First-principles data

r²SCAN+rVV10 run on Sr₄Cu₂O₇ (P2₁/c, #14) finished: magnetic moment per atom = 0.0 μB/atom
Boltzmann equation in r²SCAN run on BaTi6O13 (P-1) finished: fractional contribution of intermode tunnelling to κph at room temperature from the phonon Boltzmann equation in r2SCAN = 35.97 %, ratio of maximum to minimum directional lattice thermal conductivity at room temperature from the Boltzmann transport equation with the r2SCAN functional = 1.19, lowest directional κL at room temperature (r2SCAN) = 2.14 W m-1 K-1, average phonon broadening relative to mode frequency at room temperature from the BTE with the r2SCAN functional = 3.75 %, r2SCAN BTE lattice thermal conductivity at room temperature, averaged over x, y and z = 2.33 W m-1 K-1